Computed values

r2SCAN predicts that tetragonal NbFeRh6 (P4/mmm, No. 123) has an energy of formation of -0.3 eV per atom.
r2SCAN predicts that orthorhombic BaAgInGa2 (Imm2, No. 44) has an elastic constant (C11) of 88.6 GPa, an elastic constant (C12) of 22.7 GPa, an elastic constant (C13) of 39.4 GPa, an elastic constant (C22) of 80.9 GPa, an elastic constant (C23) of 45.5 GPa and an elastic constant (C33) of 82.9 GPa.
r2SCAN predicts that hexagonal BaMg3Rh2 (P6/mmm, No. 191) has a mean Bader basin volume (Ba) of 28.9 Å³, a mean Bader basin volume (Mg) of 8.3 Å³ and a mean Bader basin volume (Rh) of 39.3 Å³.
r2SCAN predicts that hexagonal Hf3Zr4 (P6_3/m, No. 176) has a field gradient Vzz (Hf) of 7.99 ×10²¹ V/m², a field gradient's asymmetry (Hf) of 0.22, a quadrupole coupling size (Hf) of 651 MHz and a highest NQR line (Hf) of 139 MHz.
r2SCAN predicts that orthorhombic RbB3H8 (Cmcm, No. 63) has a theoretical band gap of 6.3 eV.
r2SCAN+rVV10 predicts that monoclinic RbNp2SbS8 (Cm, No. 8) has a quadrupole coupling size (Sb) of 286 MHz and a highest NQR line (Sb) of 79.7 MHz.
r2SCAN+U gives triclinic TiV3Sb2(PO4)6 (P1, No. 1) a net moment of 0.2 μB per atom.
r2SCAN predicts that hexagonal Sc3Cu3GeSi2 (P-62m, No. 189) (remark: metallic, and in good metals electrons carry most of the heat) has an electronic thermal conductivity by Wiedemann Franz at 300 K of 25 W/(m K), a bulk over shear modulus of 1.48, a longitudinal sound speed of 6.45 km/s, a transverse sound speed of 3.85 km/s, a mean sound speed of 4.26 km/s, a Debye temperature of 506 K and a minimum lattice thermal conductivity of 1.3 W/(m K).